Calculated properties

## isolated Mn adatom at the A step of stepped Ir(111) (square microfacet)
r2SCAN+rVV10 results
shortest distance to an Ir atom at the bottom of the step: 2.59 Å
atoms-in-molecules (Bader) charge at the step foot: 0.90 e
absolute Hirshfeld spin moment at the foot of the step: 4.34 μB